{"compound": "AgCaAsO₄", "space_group": "I-4", "method": "MACE-MPA-0 (machine-learned potential)", "shear modulus (Hill average) [GPa]": 9.28, "Young's modulus (Hill average) [GPa]": 26.06, "elastic constant C11 [GPa]": 63.47, "elastic constant C12 [GPa]": 41.33, "elastic constant C13 [GPa]": 40.46, "elastic constant C33 [GPa]": 46.36}
{"compound": "Rh₅CoMo₂", "space_group": "Amm2", "method": "MACE-MPA-0 (machine-learned potential)", "shear modulus (Hill average) [GPa]": 141.2, "Young's modulus (Hill average) [GPa]": 364.2, "highest zone-centre vibration of the computed cell [cm⁻¹]": 219.5, "energy of mixing from MoCo3 and MoRh3 in the P63/mmc structure [meV/atom]": 16.56, "Poisson's ratio (Hill average)": 0.290, "longitudinal speed of sound in a polycrystal [km/s]": 6.471}
{"compound": "SnLa₅Te₄", "space_group": "I4/m", "method": "MACE-MPA-0 (machine-learned potential)", "shear modulus (Hill average) [GPa]": 23.82, "Young's modulus (Hill average) [GPa]": 61.86, "elastic constant C11 [GPa]": 112.4, "elastic constant C12 [GPa]": 28.86, "elastic constant C13 [GPa]": 11.49, "elastic constant C33 [GPa]": 131.6}
{"compound": "TlAgS₂", "space_group": "I-42d", "method": "PET-MAD-S 1.6 (machine-learned potential)", "shear modulus (Hill average) [GPa]": 12.61, "Young's modulus (Hill average) [GPa]": 35.03, "elastic constant C11 [GPa]": 60.64, "elastic constant C12 [GPa]": 48.67, "elastic constant C13 [GPa]": 48.82, "elastic constant C33 [GPa]": 61.20}
{"compound": "Ba2AgSbO6", "space_group": "I4/m", "method": "DFT-PBEsol", "shear modulus (Hill average) [GPa]": 38.57, "Young's modulus (Hill average) [GPa]": 103.7, "elastic constant C11 [GPa]": 206.6, "elastic constant C12 [GPa]": 88.48, "elastic constant C13 [GPa]": 81.98, "elastic constant C33 [GPa]": 120.8}
{"compound": "CoMn₃Si", "space_group": "P2₁3", "method": "DFT-r2SCAN", "remark": "doubtful", "shear modulus (Hill average) [GPa]": 79.09, "Young's modulus (Hill average) [GPa]": 202.7, "elastic constant C11 [GPa]": 247.2, "elastic constant C12 [GPa]": 107.9, "elastic constant C44 [GPa]": 86.08, "Poisson's ratio (Hill average)": 0.281}
{"compound": "ordered CdSe₀.₁₂₅S₀.₃₇₅Te₀.₅", "space_group": "Pm", "method": "MACE-MPA-0 (machine-learned potential)", "shear modulus (Hill average) [GPa]": 13.23, "Young's modulus (Hill average) [GPa]": 35.64, "highest zone-centre vibration of the computed cell [cm⁻¹]": 252.0, "energy of mixing from Cd2SeTe and Cd2STe in the R3m structure [meV/atom]": -0.647, "Poisson's ratio (Hill average)": 0.347, "longitudinal speed of sound in a polycrystal [km/s]": 3.312}
{"compound": "ordered PtSe₀.₂₅S₀.₇₅", "space_group": "Pm-3m", "method": "SevenNet-l3i5 (machine-learned potential)", "shear modulus (Hill average) [GPa]": 23.87, "Young's modulus (Hill average) [GPa]": 67.66, "highest zone-centre vibration of the computed cell [cm⁻¹]": 123.3, "Poisson's ratio (Hill average)": 0.417, "longitudinal speed of sound in a polycrystal [km/s]": 3.809, "transverse speed of sound in a polycrystal [km/s]": 1.435}
{"compound": "InSe₃", "space_group": "P1", "method": "rVV10", "shear modulus (Hill average) [GPa]": 9.31, "Young's modulus (Hill average) [GPa]": 24.53, "Poisson's ratio (Hill average)": 0.318}
{"compound": "AuPt₄", "space_group": "C2/m", "method": "EAM (force field)", "shear modulus (Hill average) [GPa]": 44.17, "Young's modulus (Hill average) [GPa]": 124.6, "Poisson's ratio (Hill average)": 0.410, "longitudinal speed of sound in a polycrystal [km/s]": 3.721, "transverse speed of sound in a polycrystal [km/s]": 1.453, "elastic Debye temperature [K]": 196.6}
{"compound": "Ga₅NAs₄", "space_group": "Imm2", "method": "PET-OMAD-S (machine-learned potential)", "shear modulus (Hill average) [GPa]": 42.91, "Young's modulus (Hill average) [GPa]": 108.1, "Poisson's ratio (Hill average)": 0.259, "Vickers hardness (empirical estimate) [GPa]": 6.480, "longitudinal speed of sound in a polycrystal [km/s]": 4.894, "transverse speed of sound in a polycrystal [km/s]": 2.789}
{"compound": "Ag₃Au₇", "space_group": "C2/m", "method": "PET-MAD-S 1.6 (machine-learned potential)", "shear modulus (Hill average) [GPa]": 24.56, "Young's modulus (Hill average) [GPa]": 68.72, "Poisson's ratio (Hill average)": 0.399, "longitudinal speed of sound in a polycrystal [km/s]": 3.022, "transverse speed of sound in a polycrystal [km/s]": 1.240, "elastic Debye temperature [K]": 160.3}
{"compound": "In₂La₄O", "space_group": "I4/mmm", "method": "SevenNet-0 (machine-learned potential)", "shear modulus (Hill average) [GPa]": 10.53, "Young's modulus (Hill average) [GPa]": 29.61, "elastic constant C11 [GPa]": 101.9, "elastic constant C12 [GPa]": 55.39, "elastic constant C13 [GPa]": 32.32, "elastic constant C33 [GPa]": 59.13}
{"compound": "Fe6Pt5Ni", "space_group": "Immm", "method": "PET-OMat-S (machine-learned potential)", "shear modulus (Hill average) [GPa]": 84.69, "Young's modulus (Hill average) [GPa]": 220.0, "Poisson's ratio (Hill average)": 0.299, "longitudinal speed of sound in a polycrystal [km/s]": 4.596, "transverse speed of sound in a polycrystal [km/s]": 2.462, "elastic Debye temperature [K]": 343.3}
{"compound": "AgBa₂", "space_group": "P-3m1", "method": "SevenNet-l3i5 (machine-learned potential)", "shear modulus (Hill average) [GPa]": 6.12, "Young's modulus (Hill average) [GPa]": 17.52, "elastic constant C11 [GPa]": 51.95, "elastic constant C12 [GPa]": 39.32, "elastic constant C13 [GPa]": 55.90, "elastic constant C33 [GPa]": 74.19}
{"compound": "PdZrSi", "space_group": "P-62m", "method": "PET-OMat-S (machine-learned potential)", "shear modulus (Hill average) [GPa]": 69.94, "Young's modulus (Hill average) [GPa]": 181.7, "elastic constant C11 [GPa]": 227.8, "elastic constant C12 [GPa]": 107.5, "elastic constant C13 [GPa]": 117.5, "elastic constant C33 [GPa]": 213.8}
{"compound": "MgSnGe2O7", "space_group": "C2", "method": "SevenNet-0+D3(BJ) (machine-learned potential)", "shear modulus (Hill average) [GPa]": 50.86, "Young's modulus (Hill average) [GPa]": 135.5, "Poisson's ratio (Hill average)": 0.332}
{"compound": "MnIn₂TeO₈", "space_group": "Cmmm", "method": "DFT-PBEsol", "shear modulus (Hill average) [GPa]": 72.88, "Young's modulus (Hill average) [GPa]": 191.7, "largest spin moment on one atom [μB]": 2.494, "Poisson's ratio (Hill average)": 0.315, "longitudinal speed of sound in a polycrystal [km/s]": 6.506, "transverse speed of sound in a polycrystal [km/s]": 3.381}
{"compound": "TlCl₂Br", "space_group": "Cm", "method": "PET-OMat-S+D3(BJ) (machine-learned potential)", "shear modulus (Hill average) [GPa]": 5.99, "Young's modulus (Hill average) [GPa]": 15.48, "Poisson's ratio (Hill average)": 0.293}
{"compound": "KFr₃Br₂Cl₂", "space_group": "Cmmm", "method": "DFT-HSE06", "shear modulus (Hill average) [GPa]": 5.83, "Young's modulus (Hill average) [GPa]": 15.03, "energy of mixing from Fr3KBr4 and Fr3KCl4 in the Cmmm structure [meV/atom]": 1.690, "Poisson's ratio (Hill average)": 0.289, "longitudinal speed of sound in a polycrystal [km/s]": 2.151, "transverse speed of sound in a polycrystal [km/s]": 1.171}
{"compound": "NiPd₂Co₂", "space_group": "I4mm", "method": "MACE-MPA-0 (machine-learned potential)", "shear modulus (Hill average) [GPa]": 75.21, "Young's modulus (Hill average) [GPa]": 198.5, "elastic constant C11 [GPa]": 301.7, "elastic constant C12 [GPa]": 86.69, "elastic constant C13 [GPa]": 161.2, "elastic constant C33 [GPa]": 230.2}
{"compound": "CoPt2Ni2", "space_group": "R3m", "method": "EAM (force field)", "shear modulus (Hill average) [GPa]": 61.14, "Young's modulus (Hill average) [GPa]": 165.5, "elastic constant C11 [GPa]": 279.4, "elastic constant C12 [GPa]": 150.3, "elastic constant C13 [GPa]": 133.9, "elastic constant C33 [GPa]": 298.7}
{"compound": "Mg3Y3Hg3Tl2In", "space_group": "Imm2", "method": "PET-MAD-S 1.6 (machine-learned potential)", "shear modulus (Hill average) [GPa]": 12.82, "Young's modulus (Hill average) [GPa]": 35.77, "highest zone-centre vibration of the computed cell [cm⁻¹]": 192.8, "energy of mixing from MgYHgTl and MgYHgIn in the F-43m structure [meV/atom]": -0.791, "Poisson's ratio (Hill average)": 0.395, "longitudinal speed of sound in a polycrystal [km/s]": 2.936}
{"compound": "Pt₃Ni₅Si₄", "space_group": "I-42m", "method": "PET-OMat-S (machine-learned potential)", "shear modulus (Hill average) [GPa]": 46.58, "Young's modulus (Hill average) [GPa]": 129.2, "highest zone-centre vibration of the computed cell [cm⁻¹]": 406.4, "Poisson's ratio (Hill average)": 0.387, "longitudinal speed of sound in a polycrystal [km/s]": 5.031, "transverse speed of sound in a polycrystal [km/s]": 2.161}
{"compound": "W₂Hf₂C₃Si", "space_group": "P6₃/mmc", "method": "MACE-MPA-0 (machine-learned potential)", "shear modulus (Hill average) [GPa]": 115.2, "Young's modulus (Hill average) [GPa]": 298.7, "elastic constant C11 [GPa]": 376.5, "elastic constant C12 [GPa]": 189.2, "elastic constant C13 [GPa]": 175.9, "elastic constant C33 [GPa]": 372.6}
{"compound": "Lu2AuCu", "space_group": "Pmc21", "method": "PET-OMat-S (machine-learned potential)", "shear modulus (Hill average) [GPa]": 30.58, "Young's modulus (Hill average) [GPa]": 82.15, "Poisson's ratio (Hill average)": 0.343, "longitudinal speed of sound in a polycrystal [km/s]": 3.285, "transverse speed of sound in a polycrystal [km/s]": 1.605, "elastic Debye temperature [K]": 193.5}
{"compound": "HgCa₂Br₆", "space_group": "C2/m", "method": "MACE-MPA-0+D3(BJ) (machine-learned potential)", "shear modulus (Hill average) [GPa]": 8.38, "Young's modulus (Hill average) [GPa]": 21.77, "Poisson's ratio (Hill average)": 0.299}
{"compound": "Be2Ge2P3Sb", "space_group": "C2", "method": "DFT-r2SCAN", "shear modulus (Hill average) [GPa]": 61.34, "Young's modulus (Hill average) [GPa]": 146.8, "Poisson's ratio (Hill average)": 0.197, "longitudinal speed of sound in a polycrystal [km/s]": 6.311, "transverse speed of sound in a polycrystal [km/s]": 3.878, "elastic Debye temperature [K]": 475.5}
{"compound": "Sn₂Na₃F₆Cl", "space_group": "R-3c", "method": "DFT-PBEsol", "shear modulus (Hill average) [GPa]": 7.84, "Young's modulus (Hill average) [GPa]": 20.85, "elastic constant C11 [GPa]": 36.16, "elastic constant C12 [GPa]": 22.82}
{"compound": "Ta2NbVO10", "space_group": "P-4m2", "method": "PET-OMAD-S (machine-learned potential)", "shear modulus (Hill average) [GPa]": 49.05, "Young's modulus (Hill average) [GPa]": 128.5, "highest zone-centre vibration of the computed cell [cm⁻¹]": 994.0, "energy of mixing from TaVO5 and TaNbO5 in the P4/n structure [meV/atom]": 11.58, "Poisson's ratio (Hill average)": 0.310, "longitudinal speed of sound in a polycrystal [km/s]": 5.544}
{"compound": "Bi₂GaZr₆", "space_group": "P-62m", "method": "PET-OMAD-S (machine-learned potential)", "shear modulus (Hill average) [GPa]": 45.03, "Young's modulus (Hill average) [GPa]": 117.5, "elastic constant C11 [GPa]": 163.2, "elastic constant C12 [GPa]": 77.27, "elastic constant C13 [GPa]": 77.31, "elastic constant C33 [GPa]": 122.5}
{"compound": "PdPt₄Zr", "space_group": "Cmcm", "method": "PET-OMAD-S (machine-learned potential)", "shear modulus (Hill average) [GPa]": 86.23, "Young's modulus (Hill average) [GPa]": 229.0, "Poisson's ratio (Hill average)": 0.328, "longitudinal speed of sound in a polycrystal [km/s]": 4.399, "transverse speed of sound in a polycrystal [km/s]": 2.226, "elastic Debye temperature [K]": 297.6}